DFT results

## gas-phase dissociative electron attachment e⁻ + SiMe2(tBu) → SiMe(tBu) + CH3⁻
B2GP-PLYP-D3(BJ)//ωB97X-D3(BJ) results
remark: not checked against measurements
thermodynamic energy threshold E_thr at 0 K: 2.78 eV

## polar orthorhombic (Pca21) HfO2 with Y on 6.25% of the cation sites and compensating vacancies on 1.56% of the O sites, 0 GPa, Hf30Y2O63 quasirandom supercell, single configuration
GGA-PBEsol results
unit-cell parameter a: 5.241 Å
unit-cell parameter b: 5.033 Å
c lattice parameter: 5.070 Å

## transition state in the aqueous cleavage of the Ti-O bond of Ti(OH)3-OSi(OH)3 (a cluster model of a silicate of Ti) by OH⁻, 3 further explicit waters, etchant at 1 mol/L, hydrolysis; at this point: Ti-O breaks
B3LYP-D4/C-PCM results
remark: the vibrations don't confirm a saddle
Ti(central)–O(leaving) bond length: 2.663 Å
magnitude of the imaginary vibrational frequency: 23 cm-1

## short-circuited CoAl/PbTiO3/CoAl (001) heterostructure with Co-terminated CoAl and with PbTiO3 in the tetragonal P4mm phase, monodomain ferroelectric of 17 cation planes with PbO terminations, CsCl-type CoAl epitaxially strained to it, atomically sharp interfaces, planes counted from the interface with negative bound polarization charge
r²SCAN+rVV10 results
remark: not checked against measurements
layer-projected DOS at the Fermi energy, cation layer 13: 0.0016 per eV per cation
layer-projected DOS at the Fermi energy, cation layer 14: 0.071 per eV per cation
layer-projected DOS at the Fermi energy, cation layer 15: 0.035 per eV per cation
layer-projected DOS at the Fermi energy, cation layer 16: 0.44 per eV per cation
layer-projected DOS at the Fermi energy, cation layer 17: 0.56 per eV per cation

## Sr3In11 (Immm), r2SCAN-optimized geometry with lattice parameters a < b < c
LAK + Boltzmann transport with a constant mean free path results
remark: the same calculation in r2SCAN missed its lab check
apparent carrier concentration from the magnitude of the mean Hall coefficient at 295 K: 6.10 ×10²² cm⁻³
Hall mobility per nm of mean free path at 295 K: 0.496 cm2/V·s

## low-density a-InGaZnO4 model with ρ = 5.53 g·cm⁻³, O atom (bonded to 2 In, 1 Ga and 1 Zn; 2.43 Å from the defect) at interstitial H (charge -1; as H on metal; nearest metals Zn at 1.8 Å, In at 1.9 Å, Zn at 2.5 Å, Ga at 2.8 Å and In at 3.1 Å)
r²SCAN results
remark: such values missed their lab check; a learned potential made the glass; usually not the lowest form at this charge
¹⁷O quadrupolar coupling constant C_Q: 2.93 MHz
EFG tensor asymmetry: 0.53

## gas-phase reaction WBr3 → WBr2 + Br
a collision-limit estimate on ωB97M(2)//PBE0-D3(BJ) results
remark: not checked against measurements; a ground state's spin is unsure
upper bound on log10(k∞/s⁻¹) at 200 °C: -23.6
upper bound on log10(k∞/s⁻¹) at 300 °C: -16.5
upper bound on log10(k∞/s⁻¹) at 400 °C: -11.5

## am-In2O3, O atom (bonded to 4 In; 3.58 Å from the defect) at an O vacancy holding one H (charge +1; as H on metal; the missing O was bonded to 3 In; nearest metals In at 2.3 Å, In at 2.7 Å, In at 2.8 Å, In at 2.8 Å and In at 3.6 Å)
r²SCAN results
remark: not checked against measurements; a learned potential made the glass; without the cell's charged background, about 0.2 eV higher per unit of positive charge; with the core hole its sign may differ
initial-state oxygen 1s core-electron binding energy minus its mean value in the film without defects: -0.20 eV
defect-induced initial-state shift in the O 1s binding energy of the same atom: -0.03 eV

## platinum monosilicide (Pnma), off-center H_Si
RPBE + defect scattering theory results
remark: not checked against measurements; the crystal distorts easily, so it may depend on the cell
isotropic average of the dilute-limit defect resistivity per at.%: 14.7 μΩ cm per at.%

## 3R-moly disulfide (R3m), Ga_Mo
HSE results
remark: a charge may not be stable; not checked against measurements
ε(2−/3−) − Ev: 1.20 eV
Ec − ε(2−/3−): 0.14 eV

## reaction Rh(Me-amd)(CO)2(g) + 2 SiH2I2(g) → RhSi(s) + SiI4(g) + CH3CHNCH3(g) + HCN(g) + 2 CO(g) + 5/2 H2(g), Me-amd: N,N'-dimethylacetamidinate
r²SCAN+rVV10//rev-vdW-DF2 results
remark: this method missed its lab check, putting depositions too far uphill
ΔE_rxn (electronic): 1.43 eV
Gibbs free energy change at 200 °C for gaseous reactants and products each at 1 bar: -1.64 eV
Gibbs free energy change at 300 °C for gaseous reactants and products each at 1 bar: -2.19 eV
Gibbs free energy change at 400 °C for gaseous reactants and products each at 1 bar: -2.75 eV

## (2×1)-reconstructed Ge(100) surface with each dimer atom capped by a single H, etch step (*Ge)2GeF2 + H2O(g) → (*Ge)GeF2(OH) + *GeH (H2O breaking the Ge-Ge back bond; once the site has reacted with 1 HF), 1.28 nm² surface cell
RPBE//r²SCAN+rVV10 results
remark: not checked against measurements
reactant adsorption energy (negative if bound): 0.05 eV
product energy relative to the separated reactants: 0.66 eV

## substitutional Zr on the Hf site at the 90° head-to-tail (011) domain wall of orthorhombic Pca2_1 HfO2, twin law (a,b,c) → (a,c,b), defect of charge 0 at (0.5, 0.5, 0) in the nonpolar parent-phase cell, 1 defect/74 Å² of wall
LDA on r²SCAN+rVV10 geometries results
remark: not checked against measurements
energy of attraction between the defect and the domain wall (negative if they repel): 0.049 eV
abs(ΔE) between the two domains: 0.001 eV

## anatase-type TiO2 containing 1 oxygen vacancy and 1 Ti-site Ca for every 16 formula units, minimum-energy configuration among those examined, symmetry P1, at zero applied stress, ideal anatase axes ordered a ≤ b
GGA-PBEsol results
remark: not checked against measurements; functionals give different space groups
cell parameter a: 3.777 Å
b lattice parameter: 3.784 Å
unit cell parameter c: 9.803 Å
unit-cell volume per formula unit (V/Z): 35.02 Å3
maximum deviation from 90° of the angles between lattice vectors: 0.1 deg

## gas-phase ligand exchange Pt(CH3)3Cp + AlH3 → PtH(CH3)3 + AlH2Cp
transition-state theory with Eckart tunneling on ωB97M-V//ωB97X-D3(BJ) results
remark: not checked against measurements; one step's saddle wasn't found in DFT; the pair may be trapped as a complex
log10 per-collision reaction probability (HPL, 100 °C): -10.5
log10 per-collision reaction probability (HPL, 200 °C): -7.9
log10 per-collision reaction probability (HPL, 300 °C): -6.6
log10 per-collision reaction probability (HPL, 400 °C): -6.2

## GeSi3 (P-4m2), interstitial Mo, an ordered alloy, with the pure elements as reservoirs
HSE results
remark: a lower state may be missing; a hybrid suits this metal reservoir poorly; not checked against measurements
energy of defect formation with the Fermi level at the gap centre: 2.50 eV
stable charge state q at midgap EF: 0.00 e
formation energy (charge +1, Fermi level at VBM): 2.19 eV
formation energy (charge 0, Fermi level at VBM): 2.50 eV

## clean Mo(110) surface versus an a-SiO2 surface with 4.1 OH groups per nm², initial uptake of Mo(CO)6 after the inhibitor hexafluoroacetylacetone (enol) (100 Pa; a full layer wherever it stays), partial pressure of the precursor: 10 Pa
transition-state theory on rev-vdW-DF2//r²SCAN+rVV10 (no better than guessing on published processes) results
remark: this method missed its lab check on sticking probabilities; first steps on ideal surfaces, not a film's selectivity; one patch of a glass that a learned potential made; the slab has a lower form; this approach missed its lab check on selectivity; uptake on Mo(110) is rough
log10[uptake rate on Mo(110) / uptake rate on SiO2] at 150 °C: -32.3
log10[uptake rate on Mo(110) / uptake rate on SiO2] at 250 °C: -26.5
log10[uptake rate on Mo(110) / uptake rate on SiO2] at 350 °C: -22.5

## Pt2Al3 (P-3m1), off-center O on Pt's site
r²SCAN results
relaxation volume V_rel calculated with a supercell of 180 lattice sites: -1.2 Å3
shortest defect–Al distance: 1.78 Å
distance of the O defect atom from the centre of its site: 1.19 Å
Bader net charge of the oxygen atom forming the defect: -1.81 e

## clean Si(001)-(2×1) surface with a nearby Ga atom in the nearest equivalent top site without a bond to the reaction site, reaction SiH4(g) → SiH3* + H* (dissociative adsorption) at the two atoms of one dimer (bare Si and bare Si), 2.36 nm² surface cell
rev-vdW-DF2//r²SCAN+rVV10 results
remark: not checked against measurements
adsorption energy before reaction (negative if bound): -0.39 eV
reaction energy from separated reactants to product: -2.05 eV

## hydrogenated silicon nitride glass (SiN:H, H atomic fraction 20%) represented by Si44N62H26, reaction Si-N + NH3 → Si-NH2 + H-N of one molecule with one Si-N bond, representative scissile bond of 1.75 Å, attacked Si center 4-fold coordinated by N, departing N 3-fold by Si, angled 116° and 125° from that bond
rev-vdW-DF2 on r²SCAN+rVV10 geometries results
remark: the same calculation in r2SCAN+rVV10 missed its lab check on reaction energies; the glass is a bond-switching model; the attacked bond doesn't fully break
product-state energy with the free molecule plus empty glass as the zero of energy (negative = more stable): 2.00 eV

## gaseous RhOCl2, name: dichlorooxorhodium
ωB97M-V without VV10//ωB97X-D3(BJ) results
remark: not checked against measurements
mean electronic polarisability at zero frequency: 10.4 Å3

## AlN (P63mc), recoiling Al atom, wurtzite structure, bonded to 4 N, 192-atom cell at 0 K, kicked about 3° off [11-20], 33° from pointing at a bonded neighbour, on a line that passes 0.2 Å from the Al atom 3.1 Å ahead, one trajectory after a recoil of 61.6 eV
r²SCAN molecular dynamics results
PKA displacement magnitude Δr(t = 35.64 fs): 2.89 Å
PKA displacement magnitude Δr(t = 53.53 fs): 2.64 Å
PKA displacement magnitude Δr(t = 80.51 fs): 1.94 Å
PKA displacement magnitude Δr(t = 120.18 fs): 0.47 Å
PKA displacement magnitude Δr(t = 179.93 fs): 0.63 Å
PKA displacement magnitude Δr(t = 269.91 fs): 0.22 Å

## gas-phase dissociative ionization e⁻ + SnF(dmamp) → Sn(dmamp)⁺ + F + 2 e⁻, dmamp: 1-dimethylamino-2-methyl-2-propoxo
ωB97M-V//ωB97X-D3(BJ) results
remark: not checked against measurements
thermodynamic energy threshold E_thr at 0 K: 10.86 eV

## 3C-carborundum, Be_C, neutral charge state, spin magnetic moment 2 μB
r²SCAN + T-matrix and Boltzmann transport results
remark: this method missed its lab check; leaves out scattering by the defect's spin or reorientation; may not be converged in the phonon mesh; rough, as it's largely extrapolated to long waves
κL at room temperature with 1 × 10²¹ defects/cm³: 59.1 W m⁻¹ K⁻¹